Q: What does r2SCAN meta-GGA give for rhombohedral C1 F1 K3 O3 in R$\bar{3}$c?
A: The density is 2.55 g/cm³, the energy above competing phases is 3 meV/atom and the cohesive energy is 4.61 eV/atom.

Q: What does r2SCAN meta-GGA give for tetragonal Co3 Mn5 Sb4 in P$\bar{4}$2m?
A: The density is 7.50 g/cm³, the energy above competing phases is 52 meV/atom, the cohesive energy is 3.52 eV/atom and the states at Fermi level is 0.47 per eV per atom.

Q: What does r²SCAN+rVV10 give for tetragonal K1 Mn4 P3 in P4/mmm?
A: The net magnetic moment is 0.00 μB/atom.

Measurements on LiZnN (F-43m) find a density of 4.61 g/cm³ (antifluorite type).
Task: estimate the r2SCAN meta-GGA result for Nowotny–Juza lithium zinc nitride.
Answer: density 4.98 g/cm³ and cohesive energy 3.00 eV/atom

Q: What does r2SCAN meta-GGA give for monoclinic Fe1 Li2 O8 S2 in C2?
A: The density is 3.04 g/cm³ and the cohesive energy is 4.52 eV/atom.

Task: estimate the GGA-PBE result for orthorhombic B4 Cr3 Mn1 Si2 in Pmm2.
Answer: formation energy -0.40 eV/atom

Experimentally, ZnRh2O4 (Fd-3m) has a band gap of 2.1 eV (normal spinel, approximate value, ligand-field gap).
Task: estimate the HSE06 hybrid DFT result for ZnRh2O4 in Fd-3m.
Answer: theoretical band gap 2.92 eV

Q: What does Slack's formula on r²SCAN+rVV10's elastic constants give for rhombohedral ordered LuI$_{1.5}$Cl$_{1.5}$ in R32?
A: The lattice thermal conductivity at 300 K by Slack's formula is 0.1 W/(m K).

Q: What does r2SCAN meta-GGA give for tetragonal In2 P1 Pt6 W2 in P4/mmm?
A: The formation energy is -0.03 eV/atom.

Task: estimate the r2SCAN meta-GGA result for monoclinic Au1 F8 Sn1 in Cc.
Answer: formation energy -1.78 eV/atom

Q: What does r2SCAN meta-GGA give for orthorhombic Cs1 Cu1 F3 in Pbcn (remark: the magnetic order is undecided)?
A: The net magnetic moment is 0.20 μB/atom.

Q: What does r2SCAN meta-GGA give for tetragonal Ge1 Li2 O5 V1 in P4/nmm (remark: the magnetic order is undecided)?
A: The largest atomic moment is 0.70 μB, the magnetisation is 0.00 T and the lead of parallel spins over the best other order is 0.0 meV per magnetic atom.

Task: estimate the HSEsol result for orthorhombic Ba1 Cu2 Se5 Tl2 in P222$_{1}$.
Answer: theoretical least direct gap 0.44 eV, density 6.89 g/cm³ and energy above competing phases 35 meV/atom

Q: What does GGA-PBE give for tetragonal As2 Ba1 Mn1 Ni1 in P4/nmm?
A: The net magnetic moment is 0.00 μB/atom.

Task: estimate the r²SCAN+U+rVV10 result for monoclinic Ag8 Cl24 Li1 Ti4 in C2/m.
Answer: formation energy -1.25 eV/atom

Q: What does r2SCAN meta-GGA give for MgCu2-type TmAl$_{2}$?
A: The volume is 19.4 Å³/atom.

In the lab, Ho1 Mn2 Si2 (I4/mmm) shows a saturation moment per atom of 1.33 μB (ThCr2Si2 type, powder, 4.2 K, at 20 kOe, Faraday method).
Q: What does r2SCAN meta-GGA give for tetragonal Ho1 Mn2 Si2 in I4/mmm (remark: 4f moments left out)?
A: The largest atomic moment is 2.35 μB, the magnetisation is 0.00 T, the size of the spin polarisation at Fermi level is 0.0 % and the lead of parallel spins over the best other order is -30 meV per magnetic atom.

Task: estimate the r²SCAN+U+rVV10 result for triclinic NiVO(OH)$_{4}$·H$_{2}$O in P1.
Answer: formation energy -1.40 eV/atom

Task: estimate the r²SCAN+U result for triclinic Co2 Ni1 O6 Sr1 in P$\bar{1}$.
Answer: density 5.05 g/cm³

Q: What does r²SCAN+rVV10 give for monoclinic As4 Mn2 Rb3 Ta1 in Cm?
A: The theoretical band gap is 0.60 eV.

Q: What does r²SCAN+rVV10 give for monoclinic Na1 Se4 V3 in C2/m?
A: The density is 5.37 g/cm³, the energy above competing phases is 37 meV/atom, the cohesive energy is 4.41 eV/atom and the states at Fermi level is 0.18 per eV per atom.

Q: What does GGA-PBEsol give for monoclinic Cs1 Na1 Se5 Sn2 in Cc?
A: The density is 4.74 g/cm³.

Q: What does HSEsol give for Rb2BiCuCl6 in I4/m?
A: The volume is 27.1 Å³/atom.

Task: estimate the r2SCAN meta-GGA result for Sc3Pt2AuIn3 in P-62m.
Answer: formation energy -0.94 eV/atom

Q: What does r2SCAN meta-GGA give for monoclinic Au1 F5 Pd1 in Cm?
A: The density is 5.92 g/cm³, the cohesive energy is 2.95 eV/atom and the states at Fermi level is 0.05 per eV per atom.

Task: estimate the r²SCAN+rVV10 result for monoclinic Cr1 P2 S6 V1 in C2.
Answer: density 3.04 g/cm³, energy above competing phases 52 meV/atom and cohesive energy 4.10 eV/atom

Task: estimate the PBE force theorem, mean field result for cubic Hf1 Ir2 Mn1 in Fm$\bar{3}$m (transition: Curie).
Answer: mean-field Curie temperature by the force theorem 267 K

Q: What does r²SCAN+rVV10 give for monoclinic Bi1 Ge1 O6 Ta1 in Pc?
A: The volume is 13.8 Å³/atom.

Q: What does GGA-PBE give for orthorhombic Ge1 Pt1 Se1 in Pca2$_{1}$?
A: The net magnetic moment is 0.00 μB/atom.

Q: What does r2SCAN meta-GGA give for tetragonal S1 Sb1 U1 in P4/nmm (remark: the magnetic order is undecided)?
A: The largest atomic moment is 2.54 μB, the magnetisation is 0.44 T, the size of the spin polarisation at Fermi level is 72 % and the lead of parallel spins over the best other order is 1 meV per magnetic atom.

Q: What does r²SCAN+rVV10 give for hexagonal Cs1 Rb1 S1 in P$\bar{6}$2m?
A: The theoretical band gap is 2.48 eV.

Q: What does r²SCAN+rVV10 give for tetragonal Ac1 Si2 Zn2 in I4/mmm?
A: The net magnetic moment is 0.00 μB/atom.